First-principles data

Crystal; Space group; Case; Method; Mean distance to the nearest neighbour [Å]; Distance between the film's outermost nuclei [Å]; Shortest distance between two atoms [Å]
pyrite-type As2Pd(001); -; 6.0 Å film; r2SCAN; 2.397; 4.103; 2.382
4H-Cu(10-10); #194; 8.9 Å film; PBE; 2.530; 7.819; 2.491
monoclinic Ag2Li(001); #10; 6.9 Å film; PBEsol; 2.805; 4.736; 2.804
tetragonal NbP(110); #109; 7.1 Å film; PBE; 2.465; 6.029; 2.390
Ga3PAs2; Imm2; (100) surface, 8.0 Å film; PBE; 2.399; 6.581; 2.351
tetragonal Co2HfSi2(100); #139; 5.5 Å film; PBEsol; 2.316; 4.017; 2.163
α-GeTe(11-20); #160; 8.4 Å film; PBE; 2.811; 6.546; 2.811
hexagonal Co3Nb(10-10); #194; 9.0 Å film; PBE; 2.440; 7.215; 2.388